[LDA] La5Sn3Se (P63/mcm), (0001) surface: γ_surf = 0.97 J/m^2
[PBE0] BaY2AlO4N (I4/mcm): theoretical minimum direct energy gap = 3.60 eV, theoretical band gap with SOC = 3.25 eV, mass density = 5.70 g/cc, decomposition energy (negative if stable) = 216 meV per atom
[r2SCAN] Sc2Ge2O7 (C2/c), (10-1) surface plane: γ_surf = 1.08 J/m^2
[r2SCAN] pyrochlore Gd2Ru2O7, (211) surface plane (remark: may be polar): γ_surf = 1.68 J/m^2
[derived from the study of a defect (r²SCAN, against HSE06's band edges), and from the study of self-trapping (r²SCAN, with the carrier's self-interaction removed)] ZrW2O8 (P213): energy to replace an electron hole with H⁺ = -1.67 eV
[r2SCAN] Mg2Ta2Mo3Si2N10 (C2/m) (remark: the magnetic order is undecided): largest local moment = 1.25 μ_B, magnetic polarization J = 0.12 T, spin polarization ratio at the Fermi energy (absolute value) = 78 %, FM stabilisation energy against the most favourable competing order = 0.0 meV per magnetic atom
[r²SCAN+rVV10] Ga10SbP9 (Cm): shear modulus G = 54 GPa, Young's modulus (Y) = 133 GPa
[r2SCAN] Ba3Sr4O7 (Immm): net spin moment = 0.00 μB/atom
[r2SCAN] TiNbN2 (P4/mmm), (210) surface plane: γ_surf = 1.76 J/m^2
[BEEF-vdW] Nb3NiIr4 (I4/mmm): mass density = 14.91 g/cc, decomposition energy (negative if stable) = 89 meV per atom, D(EF) = 0.84 per eV per atom
[r²SCAN+rVV10] Ba2CaB2N4 (R-3m), (10-14) surface (remark: may be polar): γ_surf = 1.10 J/m^2
[HSEsol] Sc2Th3N6 (R-3c): formation energy = -1.86 eV per atom
[r²SCAN+D4] AgSbSe2 (Pnma): mass density = 6.05 g/cc, decomposition energy (negative if stable) = 24 meV per atom [experiment: AgSbSe2 (halite, Fm-3m): density = 6.6 g/cm³]
[HSE06, as a correction to r²SCAN+rVV10] LaPSe4 (P21/m), (001) surface: IP (HSE06) = 6.16 eV, depth of the HSE06 conduction band edge below the vacuum level at the most stable surface = 4.30 eV
[r2SCAN] Ba4Sr5B6N12 (P-43m), (100) surface plane (remark: perhaps lowered by a distortion): γ_surf = 0.93 J/m^2
[r2SCAN] InAl2BO6 (Pnma): shear modulus G = 107 GPa, Young's modulus (Y) = 274 GPa
[r²SCAN+rVV10] Ba4N2I (R-3m): area fraction of the dominant facet family in the Wulff shape = 56 %, formation energy of a 5 nm nanoparticle = -0.922 eV per atom
[HSE06] Sr3PtZr2O9 (P21/c): theoretical band-gap energy = 4.05 eV
[DD-RSH-CAM with spin-orbit coupling] MgSnO3 (P21/c): theoretical lowest direct band-to-band transition energy minus band gap in DD-RSH-CAM = 0.14 eV
[r²SCAN+rVV10] Cs2NiTe2S (P1): bulk modulus = 21 GPa
[r2SCAN] CsSc3HfS6 (P21/m): net spin moment = 0.00 μB/atom
[r2SCAN] LaAu2HgCd8 (I41/amd): formation energy = -0.26 eV per atom
[HSE06] NaYSiO4 (Pnma): theoretical minimum direct energy gap = 6.24 eV
[Slack's formula on r²SCAN's elastic constants] Zr6GeTa2O18 (C2/c): κ_lat at 300 K from Slack's equation = 3.2 W/(m K)
[r2SCAN] Y2MnOs3 (P63/mmc), V_{Y}[0], under yttrium-rich conditions: formation enthalpy = 3.23 eV
[HSE06] Ni3MnO6 (R3): formation energy = -1.33 eV per atom
[r2SCAN] BiCu16Hg8Si7Te31I (Cm): shear modulus G = 20 GPa, Young's modulus (Y) = 53 GPa
[r2SCAN] W2SeS3 (Cmce): formation energy = -0.83 eV per atom
[r²SCAN+rVV10] In4SbAsP2 (I-4), (102) surface plane: γ_surf = 0.71 J/m^2
[HSE06] Ti3V2O9 (C2/c): theoretical band-gap energy = 2.35 eV
[the study of a defect (r²SCAN, against HSE06's band edges)] normal spinel MgIn2O4, H_{i}: defect formation energy E_f (EF at midgap, most favorable chemical potentials) = 0.24 eV
[r²SCAN+rVV10] Ga2Te3 (P42/mnm): mass density = 5.44 g/cc, cohesive energy per atom = 3.06 eV per atom [experiment: Ga2Te3 (F-43m): cohesive energy = 3.04 eV per atom (heats of formation); Ga2Te3 (zinc blende, F-43m): density = 5.57 g/cm³]